Simulation summary

Zn on In's site next to interstitial H in bixbyite In2O3 (Ia-3) (charge +1, spin 1/2, on the In site with 6 O at a mean 2.19 Å, about C1 symmetry, nucleus: In with 6 O at 2.15 to 2.26 Å, 2.26 Å from the atom with the most spin) was studied in PBEsol on HSE06 geometries, where its e²Qq/h of ¹¹⁵In equals 157 MHz and its local spin population from Voronoi analysis equals -0.004 electrons.

Zn on In's site in InGaZnO4 (P2/m) (Ga and Zn ordered in rows, charge 0, spin 1/2, on the In site with 6 O at a mean 2.19 Å, about C2h symmetry, nucleus: In with 6 O at 2.16 to 2.23 Å, 2.18 Å from the atom with the most spin, mean of 2 alike) was studied in PBEsol on HSE06 geometries, where its e²Qq/h of ¹¹⁵In equals 184 MHz and its local spin population from Voronoi analysis equals -0.002 electrons.